DFT results

## oxygen adatom on a clean nickel (111) surface, coverage of 1.20 nm⁻²
RPBE results
shortest O-Ni bond length between adsorbate and surface: 1.85 Å

## HCOOH adsorbed on bare NiSi(010), in the setting Pnma, whose b is the shortest axis, coverage 0.89 per nm², intact
r²SCAN+rVV10 results
remark: the thin slab distorts; the surface is metastable, as it has a lower form
shortest O-Ni bond length between adsorbate and surface: 2.08 Å
shortest C-Si bond length between adsorbate and surface: 1.98 Å
shortest O-Si bond length between adsorbate and surface: 1.69 Å
largest Δr(C–O) upon adsorption: 0.192 Å
largest Δr(C–H) upon adsorption: -0.006 Å
largest Δr(O–H) upon adsorption: -0.001 Å